{"formula": "half-Heusler TiIrSb", "sg": "F-43m, no. 216", "case": "interstitial hydrogen", "xc": "the study of a defect (r2SCAN, against HSE06's band edges)", "defect formation energy for a midgap Fermi level, minimized over the allowed atomic chemical potentials [eV]": 1.71, "E_f(H_i⁺, EF = E_VBM) [eV]": 0.86}
{"formula": "Ti2TaCN2", "sg": "P63/mmc, no. 194", "case": "interstitial hydrogen", "xc": "r²SCAN", "E_bind (single H interstitial) [eV]": -0.92, "change in cell volume induced by one extra hydrogen atom [Å³]": 3.1, "total magnetic moment of the cell with one extra H atom relative to the pristine cell [Bohr magnetons]": 0.00}
{"formula": "beta-P4S3I2", "case": "(111) slab", "xc": "r2SCAN+rVV10", "surface energy per unit area [J/m2]": 0.15}
{"formula": "ScGaO3", "sg": "R-3, no. 148", "xc": "PBEsol", "magnetic moment [μB/atom]": 0.00}
{"formula": "MoNiP6", "sg": "C2/m, no. 12", "xc": "r²SCAN", "enthalpy of formation [eV atom⁻¹]": -0.20}
{"formula": "LaHf6N9", "sg": "P-31m, no. 162", "case": "(0001) slab", "xc": "PBEsol", "remark": "may be polar", "surface energy per unit area [J/m2]": 1.78}
{"formula": "Mo15S19", "sg": "P63/m, no. 176", "xc": "r²SCAN", "enthalpy of formation [eV atom⁻¹]": -0.75}
{"formula": "InSe", "sg": "Pnnm, no. 58", "case": "(100) slab", "xc": "r²SCAN", "remark": "perhaps lowered by a distortion", "surface energy per unit area [J/m2]": 0.36}
{"formula": "V2Ni2Pt", "sg": "C2/m, no. 12", "xc": "r²SCAN", "ρ [g/cm³]": 10.94, "cohesive energy [eV atom⁻¹]": 5.17, "N(EF) [per eV per atom]": 0.791}
{"formula": "V3Mn5Si16", "sg": "Fmmm, no. 69", "case": "(113) slab", "xc": "r²SCAN", "surface energy per unit area [J/m2]": 1.88}
{"formula": "InAlSb2", "sg": "I-42d, no. 122", "xc": "r2SCAN+rVV10", "calculated bandgap [eV]": 1.09}
{"formula": "Cu18Co4Te15", "sg": "P4mm, no. 99", "xc": "r²SCAN", "highest magnetic moment on any atom [Bohr magnetons]": 2.02, "magnetization [T]": 0.00, "absolute spin polarisation at the Fermi level [%]": 0.00, "energetic preference for ferromagnetism over the lowest-lying alternative ordering [meV per magnetic atom]": -9.9}
{"formula": "Sc3TaN4", "sg": "Cmmm, no. 65", "case": "(201) slab", "xc": "r2SCAN+rVV10", "E_vac − EF [eV]": 2.19}
{"formula": "CsNa2BO3", "sg": "Pmmn, no. 59", "xc": "G0W0@r2SCAN", "smallest direct energy gap from single-shot GW with r²SCAN orbitals and eigenvalues [eV]": 4.91, "minimum direct gap minus fundamental gap from G0W0 on top of r2SCAN [eV]": 0.00}
{"formula": "K6PdI4", "sg": "R-3c, no. 167", "case": "(11-20) slab", "xc": "r2SCAN+rVV10", "surface energy per unit area [J/m2]": 0.16}
{"formula": "RuIr2Sn7", "sg": "I4/mmm", "case": "(112) surface", "xc": "r²SCAN", "E_vac − EF [eV]": 4.30}
{"formula": "BaMgO2", "sg": "R-3m, no. 166", "xc": "r²SCAN", "volume per atom [Å³ per atom]": 14.7}
{"formula": "Ag3Nb4O12", "sg": "Im-3", "xc": "r²SCAN", "remark": "the magnetic order is undecided", "magnetic moment [μB/atom]": 0.05}
{"formula": "BaSrCu4Te4", "sg": "P21/m, no. 11", "xc": "HSE06 with spin-orbit coupling", "calculated bandgap [eV]": 1.28}
{"formula": "BaNiO2", "sg": "Cmcm, no. 63", "xc": "r²SCAN", "G [GPa]": 31, "Young's modulus (Y) [GPa]": 82}
{"formula": "NbS2I2", "sg": "C2/m, no. 12", "xc": "the study of doping limits (r2SCAN+rVV10, against HSE06's band edges)", "p-type pinning level E_pin − E_VBM [eV]": -0.36, "CBM energy minus n-type Fermi-level pinning energy [eV]": -0.22}
{"formula": "Be2CdGe5As2Te2", "sg": "P-4m2, no. 115", "xc": "r²SCAN", "G [GPa]": 39, "Young's modulus (Y) [GPa]": 98}
{"formula": "Rb2KBiO3", "sg": "P213", "xc": "the study of doping limits (r2SCAN, against HSE06's band edges)", "CBM energy minus n-type Fermi-level pinning energy [eV]": 0.54}
{"formula": "LiCuO2", "sg": "P21/c, no. 14", "xc": "r2SCAN+U", "magnetic moment [μB/atom]": 0.00}
{"formula": "Cr4C3N", "sg": "Pmm2", "xc": "r²SCAN", "enthalpy of formation [eV atom⁻¹]": -0.10}
{"formula": "ScNiAs", "sg": "P63/mmc", "xc": "r²SCAN", "remark": "another defect is cheaper", "lowest antisite pair formation energy [eV]": 3.09}
{"formula": "Zn2Ti3O8", "sg": "P21/c, no. 14", "experimental value": "ZnTi1.5O4 (alloy, spinel, Fd-3m): density = 4.52 g/cm³ (X-ray density)", "xc": "r²SCAN", "ρ [g/cm³]": 5.03, "energy relative to competing phases [meV per atom]": 69, "cohesive energy [eV atom⁻¹]": 5.81}
{"formula": "Ta4Ru2Rh7Pt7", "sg": "P4/mmm, no. 123", "case": "(001) slab", "xc": "r²SCAN", "surface energy per unit area [J/m2]": 1.97}
{"formula": "A15 Mo3Ir", "case": "(210) slab", "xc": "PBEsol", "E_vac − EF [eV]": 4.58}
{"formula": "NaZn2AlTe4", "sg": "I-4, no. 82", "xc": "r²SCAN", "enthalpy of formation [eV atom⁻¹]": -0.64}
{"formula": "Bi2TeS2", "sg": "Pnma, no. 62", "xc": "r2SCAN+D4", "average surface energy of the equilibrium crystal shape [J/m2]": 0.33, "area fraction of the dominant facet family in the Wulff shape [%]": 39, "equilibrium crystal shape (ECS) flatness": 1.52, "equilibrium crystal shape (ECS) elongation": 1.02, "Wulff crystal sphericity": 0.89, "formation energy of a 5 nm nanoparticle [eV atom⁻¹]": -0.267}
{"formula": "MgPdTe", "sg": "F-43m, no. 216", "xc": "r²SCAN", "K0 [GPa]": 83}